{"formula": "BNbO4", "sg": "I41/amd", "case": "(110) surface, 8.9 Å film", "xc": "HSE06@PBE", "calculated band gap E_g [eV]": 4.69}